Computed values

With r²SCAN+rVV10, we obtain for RbLiHgTe2 (space group #119) a V/N of 31.5 Å³/atom.

Calculations on Zr6RuIn (space group #148) with r2SCAN yield a resistivity × MFP, worst axis of 20.8 ×10⁻¹⁶ Ω m².

Calculations on NaLiThS3 (space group P21/m) with r²SCAN shifted to the HSE06 gap yield a long-wavelength index of refraction of 2.24, a clamped-ion dielectric permittivity ε(∞) of 5.01, a n at 589 nm of 2.35, an optical birefringence (λ → ∞) of 0.120, a Δn at 589 nm of 0.140 and an Abbe no. of 15.

Calculations on NaLiUS3 (space group #11) with r2SCAN yield a DOS effective mass md* of the conduction band of 7.1 m0, an effective density of states at the conduction band edge at room temperature of 4.8e+20 per cm³, a CB1–CB2 separation within the CBM spin channel of 0.00 eV, a hole mass of 3.8 m0, a hole density-of-states effective mass of 5.7 m0 and an effective DOS Nv (T = 300 K) of 3.4e+20 per cm³.